La2YLuO6 [P3m1], +0.5% uniaxial strain along [0001]
functional: PBE
volume: 15.1 Å³/atom

hexagonal tungsten disulfide [P6₃/mmc, #194], +2.4% biaxial strain parallel to (0001)
functional: GW (G₀W₀@PBE)
theoretical band gap: 1.23 eV
observed: WS2 (P63/mmc): band gap 1.3 eV (single crystal, p-type)

KLaCrO4 [Cmmm], spins alternating (001) planes
functional: PBEsol
theoretical band gap: 0.00 eV

Ga2Al2SbPAs2 [Aem2], -4.5% biaxial strain in the (010) plane
functional: r2SCAN
longest distance from Ga to its first shell of neighbours: 2.541 Å
strain normal to the (010) plane: 3.092 %